## Bi0.25Lu0.75VO4 [I41/amd, No. 141], randomly substituted solid solution
r2SCAN results
alloy formation energy relative to the end members: 4.9 meV per atom
enthalpic interaction parameter: 0.157 eV per shared site
crystal density: 6.29 g/cm3
volume expansion relative to Vegard's rule: 0.0 %

## TaRu0.75Fe0.25P [Pnma, No. 62], randomly substituted solid solution
r2SCAN results
alloy formation energy relative to the end members: 12.9 meV per atom
enthalpic interaction parameter: 0.207 eV per shared site
crystal density: 12.28 g/cm3
volume expansion relative to Vegard's rule: 0.3 %

## Zn0.062Mg0.938O [Fm-3m, No. 225], randomly substituted solid solution
r2SCAN results
alloy formation energy relative to the end members: -0.8 meV per atom
enthalpic interaction parameter: -0.028 eV per shared site
crystal density: 3.82 g/cm3
volume expansion relative to Vegard's rule: 0.0 %

## Cu2Cd0.75Co0.25SnS4 [I-42m, No. 121], randomly substituted solid solution
r2SCAN results
alloy formation energy relative to the end members: 3.4 meV per atom
enthalpic interaction parameter: 0.146 eV per shared site
crystal density: 4.74 g/cm3
volume expansion relative to Vegard's rule: 0.0 %

## Bi0.5Sb1.5Se3 [Pnma, No. 62], randomly substituted solid solution
r²SCAN+rVV10 results
alloy formation energy relative to the end members: 0.5 meV per atom
enthalpic interaction parameter: 0.007 eV per shared site
crystal density: 6.21 g/cm3
volume expansion relative to Vegard's rule: 0.2 %

## Mg0.75Co0.25F2 [P42/mnm, No. 136], randomly substituted solid solution
r²SCAN+U results
alloy formation energy relative to the end members: 2.1 meV per atom
enthalpic interaction parameter: 0.034 eV per shared site
crystal density: 3.55 g/cm3
volume expansion relative to Vegard's rule: 0.2 %

## Co2Mn0.5Ta0.5Al [Fm-3m, No. 225], randomly substituted solid solution
r2SCAN results
alloy formation energy relative to the end members: -13.4 meV per atom
enthalpic interaction parameter: -0.214 eV per shared site
net spin magnetic moment per atom: 0.75 μ_B/atom
crystal density: 8.92 g/cm3
volume expansion relative to Vegard's rule: 0.7 %

## Ru0.5Mn0.5Si [P213], random alloy
r2SCAN results
alloy formation energy relative to the end members: -2.1 meV per atom
enthalpic interaction parameter: -0.017 eV per shared site
net spin magnetic moment per atom: 0.69 μ_B/atom
crystal density: 6.94 g/cm3
volume expansion relative to Vegard's rule: 2.2 %

## Pb0.489Sr0.511Se [Fm-3m], random alloy
r²SCAN+rVV10 results
alloy formation energy relative to the end members: 7.8 meV per atom
enthalpic interaction parameter: 0.062 eV per shared site
crystal density: 6.28 g/cm3
volume expansion relative to Vegard's rule: 0.3 %

## CuSc0.5Al0.5O2 [R-3m, No. 166], randomly substituted solid solution
r2SCAN results
alloy formation energy relative to the end members: 43.6 meV per atom
enthalpic interaction parameter: 0.697 eV per shared site
crystal density: 4.84 g/cm3
volume expansion relative to Vegard's rule: 0.1 %

## Cr1.5Mo0.5B [I4/mcm, No. 140], randomly substituted solid solution
r2SCAN results
alloy formation energy relative to the end members: 52.0 meV per atom
enthalpic interaction parameter: 0.416 eV per shared site
crystal density: 7.55 g/cm3
volume expansion relative to Vegard's rule: 1.2 %

## Mn0.5V0.5O2 [P42/mnm, No. 136], randomly substituted solid solution
r²SCAN+U results
alloy formation energy relative to the end members: -9.5 meV per atom
enthalpic interaction parameter: -0.115 eV per shared site
crystal density: 4.93 g/cm3
volume expansion relative to Vegard's rule: 0.0 %

## Ru0.25Ta1.75O5 [C2/c, No. 15], randomly substituted solid solution
r2SCAN results
alloy formation energy relative to the end members: 18.3 meV per atom
enthalpic interaction parameter: 0.584 eV per shared site
net spin magnetic moment per atom: 0.00 μ_B/atom
crystal density: 8.45 g/cm3
volume expansion relative to Vegard's rule: 0.4 %

## Zr1.25Sc3.75Sn3 [P63/mcm, No. 193], randomly substituted solid solution
r2SCAN results
alloy formation energy relative to the end members: 13.3 meV per atom
enthalpic interaction parameter: 0.114 eV per shared site
crystal density: 5.72 g/cm3
volume expansion relative to Vegard's rule: -0.3 %

## Ag0.75Cu0.25AlTe2 [I-42d, No. 122], randomly substituted solid solution
r²SCAN+rVV10 results
alloy formation energy relative to the end members: 4.5 meV per atom
enthalpic interaction parameter: 0.096 eV per shared site
crystal density: 5.35 g/cm3
volume expansion relative to Vegard's rule: -0.1 %

## La0.254Ca0.746 [Fm-3m, No. 225], randomly substituted solid solution
r2SCAN results
alloy formation energy relative to the end members: 60.4 meV per atom
enthalpic interaction parameter: 0.319 eV per shared site
crystal density: 2.60 g/cm3
volume expansion relative to Vegard's rule: 0.3 %

## LaSc0.125Lu0.875O3 [Pnma, No. 62], randomly substituted solid solution
r2SCAN results
alloy formation energy relative to the end members: 3.2 meV per atom
enthalpic interaction parameter: 0.144 eV per shared site
crystal density: 7.93 g/cm3
volume expansion relative to Vegard's rule: 0.1 %

## V0.1Ti0.9O2 [Pnma], random alloy
r²SCAN+U results
alloy formation energy relative to the end members: 1.3 meV per atom
enthalpic interaction parameter: 0.043 eV per shared site
net spin magnetic moment per atom: 0.03 μ_B/atom
crystal density: 3.91 g/cm3
volume expansion relative to Vegard's rule: 0.1 %

## Cd0.378Pb0.622S [Fm-3m, No. 225], randomly substituted solid solution
r²SCAN+rVV10 results
alloy formation energy relative to the end members: 23.9 meV per atom
enthalpic interaction parameter: 0.203 eV per shared site
crystal density: 7.08 g/cm3
volume expansion relative to Vegard's rule: 0.5 %

## CuAlSe0.75S1.25 [I-42d, No. 122], randomly substituted solid solution
r2SCAN results
alloy formation energy relative to the end members: 7.5 meV per atom
enthalpic interaction parameter: 0.064 eV per shared site
crystal density: 4.04 g/cm3
volume expansion relative to Vegard's rule: -0.1 %

## PtS0.52Te1.48 [P-3m1, No. 164], randomly substituted solid solution
r²SCAN+rVV10 results
alloy formation energy relative to the end members: 48.0 meV per atom
enthalpic interaction parameter: 0.374 eV per shared site
crystal density: 9.33 g/cm3
volume expansion relative to Vegard's rule: 2.2 %

## Ga0.75V1.25O3 [C2/c, No. 15], randomly substituted solid solution
r²SCAN+U results
alloy formation energy relative to the end members: 18.2 meV per atom
enthalpic interaction parameter: 0.194 eV per shared site
crystal density: 5.44 g/cm3
volume expansion relative to Vegard's rule: 0.5 %

## Cd0.143Pb0.857Se [Fm-3m, No. 225], randomly substituted solid solution
r²SCAN+rVV10 results
alloy formation energy relative to the end members: 9.4 meV per atom
enthalpic interaction parameter: 0.153 eV per shared site
crystal density: 8.08 g/cm3
volume expansion relative to Vegard's rule: 0.2 %

## GeS0.5Se1.5 [Fdd2, No. 43], randomly substituted solid solution
r²SCAN+rVV10 results
alloy formation energy relative to the end members: 2.7 meV per atom
enthalpic interaction parameter: 0.021 eV per shared site
crystal density: 4.07 g/cm3
volume expansion relative to Vegard's rule: 0.0 %